Simulation summary

MACE-MPA-0 (machine-learned potential) run on L12 Au3Ni finished: formation enthalpy = 0.10 eV atom⁻¹